Formula, Case, Theory, Net spin on all the Co atoms [electrons], Net spin on all the Hf atoms [electrons], Net spin on all the O atoms [electrons], Net spin on all the Si atoms [electrons]
zircon-type HfO4Si, "cobalt-on-hafnium substitution (Co(Hf)), charge -3, S = 1, approximately C2v symmetry", r2SCAN on HSE06 geometries, 1.99, -0.04, 0.07, -0.01